DFT results

| crystal | space group | theory | result |
|---|---|---|---|
| rhombohedral Sc2Zn15Al2 | R-3m, no. 166 | r2SCAN | magnitude of the Al quadrupole coupling constant 7.11 MHz; highest NQR transition frequency for Al 2.13 MHz |
| tetragonal Zr2NbAl | P4/mmm, no. 123 | r2SCAN | magnitude of the Nb quadrupole coupling constant 33.2 MHz; highest NQR transition frequency for Nb 5.53 MHz; aluminum electric field gradient (Vzz) -1.41 ×10²¹ V/m²; EFG asymmetry (Al) 0.00; magnitude of the Al quadrupole coupling constant 4.99 MHz; highest NQR transition frequency for Al 1.50 MHz |
| rhombohedral Cs3Rb3NiF8 | R-3m, no. 166 | r2SCAN+U | magnitude of the Rb quadrupole coupling constant 29.4 MHz; highest NQR transition frequency for Rb 15.2 MHz; nickel electric field gradient (Vzz) 0.00 ×10²¹ V/m² |
| hexagonal Mn2AsP | P-6m2, no. 187 | r2SCAN | magnitude of the As quadrupole coupling constant 2.72 MHz; highest NQR transition frequency for As 1.36 MHz; phosphorus electric field gradient (Vzz) 3.19 ×10²¹ V/m²; EFG asymmetry (P) 0.00 |
| tetragonal CaNi4As2 | P42/mnm, no. 136 | r2SCAN | magnitude of the Ni quadrupole coupling constant 6.44 MHz; highest NQR transition frequency for Ni 3.44 MHz; arsenic electric field gradient (Vzz) 5.12 ×10²¹ V/m²; EFG asymmetry (As) 0.44; magnitude of the As quadrupole coupling constant 38.5 MHz; highest NQR transition frequency for As 19.9 MHz |
| monoclinic VOF2 | Cc, no. 9 | r2SCAN+U | magnitude of the O quadrupole coupling constant 0.536 MHz; highest NQR transition frequency for O 0.160 MHz |
| hexagonal Sr2Cu3Al6 | P-62m, no. 189 | r2SCAN | magnitude of the Cu quadrupole coupling constant 6.62 MHz; highest NQR transition frequency for Cu 3.62 MHz |
| monoclinic CsZnPS4 | P21/m, no. 11 | r2SCAN+rVV10 | magnitude of the Zn quadrupole coupling constant 13.8 MHz; highest NQR transition frequency for Zn 3.92 MHz; phosphorus electric field gradient (Vzz) 1.02 ×10²¹ V/m²; EFG asymmetry (P) 0.46 |
| LaAu2GaAl | P4/nmm | r2SCAN | magnitude of the Ga quadrupole coupling constant 17.1 MHz; highest NQR transition frequency for Ga 8.55 MHz; aluminum electric field gradient (Vzz) -0.18 ×10²¹ V/m²; EFG asymmetry (Al) 0.00; magnitude of the Al quadrupole coupling constant 0.623 MHz; highest NQR transition frequency for Al 0.187 MHz |
| KHC2O4 | P21/c | r2SCAN+rVV10 | magnitude of the H quadrupole coupling constant 0.097 MHz; highest NQR transition frequency for H 0.078 MHz |
| tetragonal Sr2Pd4Ga3Al | P-4m2, no. 115 | r2SCAN | magnitude of the Al quadrupole coupling constant 0.834 MHz; highest NQR transition frequency for Al 0.250 MHz |
| orthorhombic NaBF4 | - | r2SCAN | magnitude of the B quadrupole coupling constant 0.043 MHz; highest NQR transition frequency for B 0.023 MHz |
| orthorhombic KSr2NbO5 | Immm, no. 71 | r2SCAN | magnitude of the Sr quadrupole coupling constant 44.9 MHz; highest NQR transition frequency for Sr 7.25 MHz; niobium electric field gradient (Vzz) -7.38 ×10²¹ V/m²; EFG asymmetry (Nb) 0.57; magnitude of the Nb quadrupole coupling constant 57.1 MHz; highest NQR transition frequency for Nb 9.26 MHz |
| tetragonal LaCu8Al4 | I4/mmm, no. 139 | r2SCAN | magnitude of the Al quadrupole coupling constant 2.93 MHz; highest NQR transition frequency for Al 0.804 MHz |
| tetragonal NbMn2Pt | P4/mmm, no. 123 | r2SCAN | magnitude of the Mn quadrupole coupling constant 10.6 MHz; highest NQR transition frequency for Mn 2.83 MHz |
| orthorhombic Sr2Pd2Ag | Immm, no. 71 | r2SCAN | magnitude of the Pd quadrupole coupling constant 194 MHz; highest NQR transition frequency for Pd 53.6 MHz; silver electric field gradient (Vzz) -10.9 ×10²¹ V/m²; EFG asymmetry (Ag) 0.91 |
| hexagonal Ti4SnPN2 | P-6m2, no. 187 | r2SCAN | magnitude of the N quadrupole coupling constant 0.030 MHz; highest NQR transition frequency for N 0.022 MHz |
| hexagonal EuGaGe | P63/mmc, no. 194 | r2SCAN | magnitude of the Ge quadrupole coupling constant 15.0 MHz; highest NQR transition frequency for Ge 2.50 MHz |
| C20H28MgNa2O26 | C2/m | r2SCAN+rVV10 | magnitude of the Mg quadrupole coupling constant 1.57 MHz; highest NQR transition frequency for Mg 0.467 MHz |
| tetragonal SrAu2Al2 | I4/mmm, no. 139 | r2SCAN | magnitude of the Al quadrupole coupling constant 2.05 MHz; highest NQR transition frequency for Al 0.616 MHz |
| orthorhombic K3InBi2 | Ibam, no. 72 | r2SCAN+rVV10 | magnitude of the Bi quadrupole coupling constant 600 MHz; highest NQR transition frequency for Bi 100 MHz |
| tetragonal Mg2CrF6 | P42/mnm, no. 136 | r2SCAN+U | magnitude of the Cr quadrupole coupling constant 42.2 MHz; highest NQR transition frequency for Cr 21.2 MHz |
| tetragonal Ba2Pt4CuGe3 | P-4m2, no. 115 | r2SCAN | magnitude of the Cu quadrupole coupling constant 7.22 MHz; highest NQR transition frequency for Cu 3.61 MHz |
| tetragonal Sc2ZrGaO | P4/mmm, no. 123 | r2SCAN | magnitude of the Zr quadrupole coupling constant 9.95 MHz; highest NQR transition frequency for Zr 2.99 MHz; gallium electric field gradient (Vzz) 2.30 ×10²¹ V/m²; EFG asymmetry (Ga) 0.00; magnitude of the Ga quadrupole coupling constant 9.52 MHz; highest NQR transition frequency for Ga 4.76 MHz |